Mn2RuSn (space group I-4m2) / r2SCAN + SOC / tin orbital moment m_orb for S ∥ c: 0.005 μ_B
Cu2ZnSiS4 (space group Pmn21), Mn on Zn's site, in the growth that favours it most / r2SCAN with HSE06 band edges / energy of formation for net charge 0 with the electron chemical potential at the VBM: -0.01 eV
PdPt₃Ga₄ (space group R3) / DFT (r2SCAN) / Vzz(Pt): 1.41 ×10²¹ V/m² / electric field gradient asymmetry η at the platinum nucleus: 0.76
ScHf₂Co₃ (space group P4/mmm) / r2SCAN + SOC / MAE/V: 1.33 MJ/m³ / magnetic anisotropy energy (MAE): 0.26 meV per magnetic atom / μ₀H_a: 13 T
amorphous Sb20As13Se67 / hybrid DFT (HSE06) (remark: a learned potential made the glass; the network and its density may be an artifact of the potential) / calculated band gap excluding tail states: 2.074 eV
CoIrZnGe (space group F-43m) / r2SCAN + SOC / cobalt orbital moment m_orb for S ∥ c: 0.008 μ_B / iridium orbital moment m_orb for S ∥ c: 0.010 μ_B / orbital magnetic moment of cobalt with spins along the a axis: 0.039 μ_B / orbital magnetic moment of iridium with spins along the a axis: 0.018 μ_B
amorphous Ti0.7Zr0.3O2 on 4H-SiC / r2SCAN with hybrid band edges (remark: a learned potential made the glass; this method failed a lab check: barrier for electrons) / conduction-band edge of the insulator above that of the semiconductor: -0.259 eV
BaSr₂Te₃ (space group P-3m1), p-type transport / r2SCAN + SOC / S (600 K, doping 1e+21 cm⁻³): 56 μV K⁻¹
MgIr₂Al (space group P4/mmm), 193Ir Mössbauer spectroscopy / DFT (r2SCAN) / ΔEQ(Ir): 0.36 mm/s / Vzz(Ir): 2.34 ×10²¹ V/m² / electric field gradient asymmetry η at the iridium nucleus: 0.00
Bi₄SiSe₇ (space group P-3m1), vacancy on the Bi sublattice, Wyckoff 2d, x = 1/3, y = 2/3, z = 0.15, chemical potentials most favourable to this defect / r2SCAN+rVV10 with HSE06 band edges (remark: further charges may be stable; By its imaginary polar vibration the perfect crystal would distort at 0 K, and these numbers are for the undistorted form) / energy of formation for net charge +1 with the electron chemical potential at the VBM: 0.29 eV
monoclinic double perovskite Sr₂InNbO₆, vacancy on the O sublattice, Wyck. 4e, frac. coords [0.26, 0.73, 0.46] / r2SCAN with HSE06 band edges / number of singly occupied orbitals in the -2 charge state: 2
Rh₂UO₆ (space group P4₂/mnm) / GW (G₀W₀@r2SCAN) / calculated energy band gap: 1.41 eV
cubic GaN(100)/Bi₁₂GeO₂₀(100) junction / r2SCAN+rVV10 with HSE06 band edges (remark: this method missed its lab check) / conduction-band edge of the film above that of the substrate: 0.19 eV
CaIrGa₄ (space group Pmma), 193Ir Mössbauer spectroscopy / DFT (r2SCAN) / ΔEQ(Ir): 0.26 mm/s / Vzz(Ir): 1.52 ×10²¹ V/m² / electric field gradient asymmetry η at the iridium nucleus: 0.85
Sr₃Ca₂Au (space group Immm), 197Au Mössbauer spectroscopy / DFT (r2SCAN) / ΔEQ(Au): 0.57 mm/s / Vzz(Au): 5.16 ×10²¹ V/m² / electric field gradient asymmetry η at the gold nucleus: 0.45
rhombohedral graphite (carbon), at a temperature of 300 K / r2SCAN+rVV10 / 4ph percentage of the scattering rate of heat-carrying modes: 5
Ba4B2ON4 (space group Cmce), N on B's site / r2SCAN with HSE06 band edges (remark: further charges may be stable) / transition level (2+/0) above Ev: 1.79 eV / transition level (2+/0) below Ec: 2.21 eV
FeCrO₄F (space group C2/c) / DFT (r2SCAN) / critical temperature for antiferromagnetic order: 109 K / lowest magnon propagation speed: 3.0 km s⁻¹
La₂Ag₃AuGa₄ (space group P-4m2) / DFT (r2SCAN) / Au NQCC (absolute value): 68.6 MHz / highest nuclear quadrupole resonance frequency of gold: 34.3 MHz
GaTiI₄ (space group C2/m) / r2SCAN+U+rVV10 shifted to the HSE06 gap / optical constant n at 589 nm: 1.97
Ge₂Sb₂Se₅ (space group P-3m1), n-type carriers / r2SCAN + SOC (remark: The undoped crystal's own electrons and holes change the coefficient by 10 μV/K or more up to 10¹⁹ per cm³ at 600 K and up to 10¹⁹ at 900 K, and the second set's often at heavier doping and lower temperature too. Those values, of which some even have their sign reversed, hang on the gap, and on giving electrons and holes the same relaxation time. r2SCAN usually makes a gap too narrow. HSE06 gives these bands a gap of 0.38 eV) / (PF/τ)_max (600 K): 46 ×10¹⁰ W/(m K² s) / (PF/τ)_max (900 K): 78 ×10¹⁰ W/(m K² s)
CuC3NH4I (space group P-1), S on N's site, in equilibrium with the phases into which the crystal would decompose / r2SCAN+rVV10 with HSE06 band edges / formation energy (EF = Eg/2): 1.10 eV
Mn₂As₂O₇ (manganese(II) diarsenate) (space group C2/m) / r2SCAN + SOC / MAE/V: 0.036 MJ/m³ / magnetic anisotropy energy (MAE): 0.016 meV per magnetic atom
Tb₂NpN₄ (space group Pbam) / DFT (r2SCAN) (remark: 4f levels left out) / E_form (SOC): -1.775 eV/atom